MACE-MPA-0 (machine-learned potential) run on TiTaNbMo6 (space group P312, no. 149), (0001) in-plane biaxial strain of +0.75% finished: cell volume per atom = 16.3 Å³/atom
GGA-PBEsol run on Ti2InGe (space group P4/mmm, no. 123) finished: formation energy from the elements = -0.38 eV atom⁻¹
r2SCAN+D3(BJ) run on HfMo2S8 (space group P-3m1) finished: m_e* = 0.75 m_0
GGA-PBEsol run on CrOF2 (space group C2/c, no. 15) finished: cell volume per atom = 11.1 Å³/atom
GGA-PBEsol run on InGa2Sb3As6 (space group P3m1, no. 156) finished: formation energy from the elements = 0.04 eV atom⁻¹
r²SCAN run on Sr2Pd4As3Pb (space group P-4m2) finished: cell length a = 4.460 Å, unit-cell edge length c = 10.64 Å, crystal density = 8.102 g/cc, ⟨d_NN⟩ = 2.716 Å, d_min(Pd–first shell) = 2.458 Å, maximum first-shell Pd–neighbour separation r_max = 2.729 Å
r²SCAN run on MnAl6Ga2 (space group P-62m) finished: cell volume per atom = 15.4 Å³/atom
r²SCAN run on Ni4Sn3Sb (space group C2/m, no. 12) finished: formation energy from the elements = -0.25 eV atom⁻¹
PBEsol+SOC run on PuRu2Si2 (space group Fmmm), +2.4% biaxial strain in the (001) plane (remark: not the ground state) finished: theoretical bandgap = 0.00 eV
HSE run on LiCd2InSe4 (space group I-42m, no. 121) finished: theoretical lowest direct band-gap energy E_dir = 2.099 eV, hole eff. mass (directional harmonic avg.) = 0.384 m_0
GGA-PBEsol run on CrW2CN2 (space group I4/mmm, no. 139) finished: C33 = 530.5 GPa, C44 = 109.0 GPa, Poisson's ratio (Voigt–Reuss–Hill average) = 0.302, longitudinal wave speed c_L in a polycrystal = 6.613 km/s, transverse sound velocity v_t of the polycrystalline aggregate = 3.519 km/s, elastic Debye temperature θ_D = 550.1 K
rVV10 run on C13H10N4O5 (space group C2, no. 5), under biaxial strain of +3% in the (010) plane, other dimensions fixed finished: m_e* = 4.15 m_0